Simulation summary

According to B3LYP-D4/C-PCM, the transition state in the aqueous cleavage of the Si-Si bond of Si(SiH3)(OH)2-SiH3 (a cluster model of silicon) by acid hydrolysis with H3O⁺ (3 further explicit waters, etchant at 1 mol/L, direct path with no adduct; at this point: Si-O forms, Si-Si breaks and 3 H transfers) has a Si-Si distance (bond to the leaving group) of 3.294 Å, a magnitude of the imaginary frequency of 99 cm-1, a Si-O distance (forming bond) of 1.692 Å and an angle between the forming bond and the bond to the leaving group of 174 degrees. According to RPBE//rev-vdW-DF2, the reaction Rh(acac)3* → Rh(CH3C(O)CHC(CH2)O)(acac)2* + H* on Rh(111) precovered with 23.5 B per nm² (1.57 nm² cell, acac: acetylacetonate) (remark: the layer has a lower arrangement that the search missed; the surface itself rearranges; the search may have missed a lower arrangement of the layer) has an energy of the transition state relative to the gas-phase reactant of 1.61 eV. At the DD-PBE0 level, oxygen interstitial defect in a-Ga-Zn-O, Ga/Zn = 1/1 (at a site where it rests at charge 0 as a peroxide ion, with O bonded to Zn at 1.99 Å, Ga at 2.01 Å, and O bonded to Ga at 1.89 Å, Fermi level at the conduction band minimum, against ½O2) (remark: a learned potential made the glass; not checked against measurements, and a related check on crystals missed; one site in one model; includes a lasting rearrangement of the glass) shows a formation energy (charge -2) of -2.67 eV. At the r2SCAN-D4/SMD//B3LYP-D4 with 12 explicit outer waters level, the proton dissociation step [VF(H2O)5]^2+ <=> [VF(OH)(H2O)4]^+ + H^+ in water (remark: the same calculation in ωB97M-V/SMD missed its lab check; the method's mean absolute error on like measurements is 2.6 log units) shows a pKa at 25 °C of -0.4. At the ωB97X-D3(BJ) level, gaseous V(OiPr)3⁺ (doublet, cation of: triisopropoxovanadium) shows a zero-point energy of 8.095 eV. According to PBE0-D3(BJ)//ωB97X-D3(BJ), the gas-phase dissociative ionization e⁻ + BH2(OSiMe3) → BH2⁺ + OSiMe3 + 2 e⁻ (remark: not checked against measurements) has a thermochemical threshold energy at 0 K of 14.79 eV. According to HSE06 hybrid DFT, lead at the hafnium position (Pb_Hf) in tetragonal HfO2 (P4_2/nmc, No. 137) (remark: this charge state isn't settled) has a distance from the Pb atom to its nearest neighbour, O (charge -3) of 2.41 Å and a displacement of the Pb atom from the lattice site (charge -3) of 0.05 Å. According to PBE0-D3(BJ)//ωB97X-D3(BJ), gaseous PdOCl (name: chlorooxopalladium) (remark: the doublet is spin-contaminated, so the true gap may differ much) has an electronic energy of the doublet relative to the quartet of 0.26 eV. According to LAK on r2SCAN geometries, an O atom (neighbours Ga at 1.89 Å (which has 4 O), Zn at 1.95 Å (3 O), Zn at 2.08 Å (4 O), In at 2.20 Å (6 O); 2.5 Å from the defect) at interstitial H (charge 0; as H on metal; nearest metals Zn at 1.7 Å, Zn at 1.9 Å, In at 2.7 Å, Ga at 2.9 Å and Ga at 3.1 Å) in amorphous phase of InGaZnO4 (270 K/ps quench) (remark: a learned potential made the glass; the structure isn't a minimum in HSE06; this form is never the stable one in HSE06) has an isotropic ¹⁷O hyperfine coupling of -11.6 MHz, a principal ¹⁷O hyperfine value (smallest in size) of -2.5 MHz, a principal ¹⁷O hyperfine value (middle in size) of -2.6 MHz and a principal ¹⁷O hyperfine value (largest in size) of -29.7 MHz. At the r2SCAN+rVV10 level, perovskite-structured GdScO3 (0% biaxial strain in the (001) film plane, Pnma symmetry) (remark: not checked against measurements; functionals give different space groups; 4f levels left out) shows a share of O in the valence band edge of 0.95, a share of Sc in the conduction band edge of 0.81, a share of Gd in the conduction band edge of 0.10 and a share of O in the conduction band edge of 0.09. At the RPBE//r2SCAN+rVV10 level, the reaction BH3(g) → BH2* + H* (dissociative adsorption; BH2 goes to the Si rest atom and H to the Si adatom) at an adatom and the nearest rest atom (bare Si and bare Si) on clean (111) surface of silicon in its 2×2 adatom reconstruction (1.54 nm² surface cell) (remark: r2SCAN+rVV10 missed its lab check on barriers) shows an activation barrier (from the adsorbed state) of 0.71 eV, a transition-state energy (relative to the separated reactants) of -0.50 eV and a reverse barrier of 0.72 eV. According to r2SCAN meta-GGA, a Zn atom (bonded to 4 O; 2.46 Å from the defect) at interstitial H (charge -1; as a hydroxyl; nearest metals Zn at 2.5 Å, Ga at 2.9 Å, In at 2.9 Å, Ga at 2.9 Å and In at 3.0 Å) in amorphous In-Ga-Zn oxide (In:Ga:Zn = 3:1:2) (remark: such values missed their lab check; a learned potential made the glass; it may ionize in a larger cell; metals trap two of the electrons, and in HSE06 such forms are almost never as stable as charge +1) has a quadrupole coupling C_Q of ⁶⁷Zn of 24.4 MHz and a field-gradient asymmetry η of 0.77.